Within r²SCAN, Ca2MgP2 [No. 36] is found to have an rms atomic displacement of calcium per Cartesian direction at 298 K of 0.102 Å, an rms atomic displacement of magnesium per Cartesian direction at 298 K of 0.095 Å and an rms atomic displacement of phosphorus per Cartesian direction at 298 K of 0.091 Å.

CaGeO3 [No. 88] was studied in r²SCAN, where its rms atomic displacement of calcium per Cartesian direction at 298 K equals 0.078 Å, its rms atomic displacement of germanium per Cartesian direction at 298 K equals 0.061 Å and its rms atomic displacement of oxygen per Cartesian direction at 298 K equals 0.078 Å.

CaZnSi2N4 [No. 82] was studied in r²SCAN, where its rms atomic displacement of calcium per Cartesian direction at 298 K equals 0.087 Å, its rms atomic displacement of zinc per Cartesian direction at 298 K equals 0.082 Å, its rms atomic displacement of silicon per Cartesian direction at 298 K equals 0.058 Å and its rms atomic displacement of nitrogen per Cartesian direction at 298 K equals 0.071 Å.

Within r²SCAN, α-ZrSi is found to have an rms atomic displacement of zirconium per Cartesian direction at 298 K of 0.058 Å and an rms atomic displacement of silicon per Cartesian direction at 298 K of 0.064 Å.

Within r²SCAN, CsErP2O7 [No. 14] is found to have an rms atomic displacement of cesium per Cartesian direction at 298 K of 0.145 Å, an rms atomic displacement of erbium per Cartesian direction at 298 K of 0.078 Å, an rms atomic displacement of phosphorus per Cartesian direction at 298 K of 0.085 Å and an rms atomic displacement of oxygen per Cartesian direction at 298 K of 0.119 Å.

NaSnN [No. 186] was studied in r²SCAN+rVV10, where its rms atomic displacement of sodium per Cartesian direction at 298 K equals 0.114 Å, its rms atomic displacement of tin per Cartesian direction at 298 K equals 0.079 Å and its rms atomic displacement of nitrogen per Cartesian direction at 298 K equals 0.087 Å.

Within r²SCAN, BaMgSn [No. 62] is found to have an rms atomic displacement of barium per Cartesian direction at 298 K of 0.117 Å, an rms atomic displacement of magnesium per Cartesian direction at 298 K of 0.123 Å and an rms atomic displacement of tin per Cartesian direction at 298 K of 0.104 Å.

Within r²SCAN, AuIrS2 [No. 194] is found to have an rms atomic displacement of gold per Cartesian direction at 298 K of 0.109 Å, an rms atomic displacement of iridium per Cartesian direction at 298 K of 0.054 Å and an rms atomic displacement of sulfur per Cartesian direction at 298 K of 0.063 Å.